Simulation summary

monoclinic zirconium dioxide, defect pair of strontium substituting for zirconium and germanium substituting for zirconium, minimum-energy configuration at every charge state by HSE06 (remark: the pair may not be bound; its two charges lie on unlike sites or axes; not checked against measurements) -> CTL (-2/-4) referenced to the valence band edge, cell volume changed hydrostatically by -1.5% 4.486 eV, CTL (-2/-4) referenced to the valence band edge, cell volume changed hydrostatically by +1.5% 4.217 eV, thermodynamic transition level ε(-2/-4) relative to the valence band maximum under -2% biaxial strain in the (001) plane 4.749 eV, thermodynamic transition level ε(-2/-4) relative to the valence band maximum under +2% biaxial strain in the (001) plane 3.971 eV, (-2/-4) charge transition level above the VBM at -1% strain under uniaxial stress along [100] 4.415 eV, (-2/-4) charge transition level above the VBM at +1% strain under uniaxial stress along [100] 4.274 eV
rhombohedral LAO (R-3c), defect pair of nitrogen substituting for oxygen and magnesium substituting for aluminum, minimum-energy configuration at every charge state by HSE06 (remark: rough, as the host's stress is far from linear; the supercell may bias an open shell's anisotropy; not checked against measurements) -> CTL (+4/+3) referenced to the valence band edge, cell volume changed hydrostatically by -1.5% 0.082 eV, CTL (+4/+3) referenced to the valence band edge, cell volume changed hydrostatically by +1.5% 0.207 eV, thermodynamic transition level ε(+4/+3) relative to the valence band maximum under +2% biaxial strain in the (001) plane 0.179 eV, ε(+4/+3) − E_VBM for the lowest-energy orientation under [100] uniaxial stress at -1% strain 0.028 eV, ε(+4/+3) − E_VBM for the lowest-energy orientation under [100] uniaxial stress at +1% strain 0.111 eV